* BaSi4O9 [P321], electrons: HSE06+SOC Seebeck coefficient at 300 K (doping 1e+18 per cm³) -439 μV/K, Seebeck coefficient at 300 K (doping 1e+19 per cm³) -246 μV/K, Seebeck coefficient at 300 K (doping 1e+20 per cm³) -91 μV/K, Seebeck coefficient at 300 K (doping 1e+21 per cm³) -35 μV/K
* ScAu4 [I4/m]: DFT-r2SCAN mean phonon frequency (Sc) 207 cm-1, mean phonon frequency (Au) 87 cm-1
* C10H14CdN4O4 [P-1, No. 2]: r²SCAN+rVV10 mean phonon frequency (Cd) 116 cm-1, mean phonon frequency (C) 843 cm-1, mean phonon frequency (O) 477 cm-1, mean phonon frequency (N) 756 cm-1, mean phonon frequency (H) 1638 cm-1
* Cu3NbTe2S2 [Cmm2]: DFT-r2SCAN rms displacement along one axis at 298 K (Cu) 0.118 Å, rms displacement along one axis at 298 K (Nb) 0.080 Å, rms displacement along one axis at 298 K (Te) 0.100 Å, rms displacement along one axis at 298 K (S) 0.099 Å